First-principles data

amorphous In-Ga-O with In:Ga = 1:5, O atom (neighbours Ga at 1.85 Å (which has 3 O), Ga at 1.92 Å (4 O), Ga at 2.05 Å (5 O); 2.36 Å from the defect) at an O vacancy holding one H (charge +1; as H on metal; the missing O was bonded to 3 Ga; nearest metals Ga at 1.7 Å, Ga at 2.1 Å, Ga at 2.2 Å, Ga at 3.4 Å and Ga at 3.6 Å) / DFT-r2SCAN (remark: such values missed their lab check; a learned potential made the glass; the structure isn't a minimum in HSE06) / ¹⁷O C_Q 6.66 MHz / η (EFG) 0.72
In₂O₃ in the amorphous state, O atom (bonded to 3 In at 2.00 to 2.10 Å), no defects, quench #7 / DFT-r2SCAN (remark: such values missed their lab check; a learned potential made the glass) / ¹⁷O C_Q 5.24 MHz / η (EFG) 0.35
amorphous Ga-Zn-O with Ga:Zn = 2:1, O atom (bonded to 1 Ga and 3 Zn; 3.20 Å from the defect) at interstitial H (charge +1; as a hydroxyl; nearest metals Zn at 2.4 Å, Zn at 2.5 Å, Ga at 2.6 Å, Zn at 2.7 Å and Ga at 3.0 Å) / DFT-r2SCAN (remark: such values missed their lab check; a learned potential made the glass; includes a lasting rearrangement of the glass; the sign means little, as η is near 1) / ¹⁷O C_Q 2.68 MHz / η (EFG) 0.98
non-crystalline In–Ga–Zn oxide with [In]:[Ga]:[Zn] = 2:3:1, O atom (bonded to 3 In; 2.85 Å from the defect) at interstitial H (charge -1; as a hydroxyl; nearest metals Ga at 2.5 Å, In at 2.7 Å, In at 2.8 Å, In at 3.0 Å and Ga at 3.0 Å) / LAK on r2SCAN geometries (remark: such values missed their lab check; a learned potential made the glass; it may ionize in a larger cell; metals trap two of the electrons, and in HSE06 such forms are almost never as stable as charge +1) / ¹⁷O C_Q 4.08 MHz
non-crystalline In–Ga–Zn oxide with [In]:[Ga]:[Zn] = 3:1:1, O atom (bonded to 2 In and 1 Ga; 1.89 Å from the defect) at interstitial H (charge -1; as a hydroxyl; nearest metals Zn at 2.4 Å, In at 2.6 Å, Ga at 2.6 Å, In at 2.7 Å and In at 2.9 Å) / DFT-r2SCAN (remark: such values missed their lab check; a learned potential made the glass; metals trap two of the electrons, and in HSE06 such forms are almost never as stable as charge +1; includes a lasting rearrangement of the glass) / ¹⁷O C_Q 5.60 MHz / η (EFG) 0.43
amorphous In-Zn oxide (In:Zn = 1:1), O atom (bonded to 1 In and 3 Zn; 1.83 Å from the defect) at interstitial H (charge +1; as a hydroxyl; nearest metals Zn at 2.5 Å, Zn at 2.6 Å, Zn at 2.6 Å, In at 2.6 Å and In at 2.8 Å) / DFT-r2SCAN (remark: such values missed their lab check; a learned potential made the glass) / ¹⁷O C_Q -3.10 MHz / η (EFG) 0.33
non-crystalline In–Ga–Zn oxide with [In]:[Ga]:[Zn] = 3:2:1, O atom (bonded to 3 In and 1 Ga; 2.77 Å from the defect) at an O vacancy holding two H (charge 0; as two H on metals; the missing O was bonded to 3 In and 1 Ga; nearest metals In at 2.1 Å, Ga at 2.2 Å, In at 2.4 Å, In at 2.4 Å and Ga at 3.7 Å) / LAK on r2SCAN geometries (remark: such values missed their lab check; a learned potential made the glass) / ¹⁷O C_Q -1.91 MHz
amorphous Ga-Zn-O with Ga:Zn = 1:1, O atom (bonded to 3 Ga; 2.69 Å from the defect) at an O vacancy with one H 2.5 Å away (charge -1; as H on metal; the missing O was bonded to 1 Ga and 2 Zn; the metals nearest to the vacant site are Ga at 1.6 Å, Zn at 1.7 Å, Zn at 2.2 Å, Ga at 2.9 Å and Ga at 3.3 Å) / DFT-r2SCAN (remark: such values missed their lab check; a learned potential made the glass; metals trap two of the electrons) / ¹⁷O C_Q 4.71 MHz / η (EFG) 0.85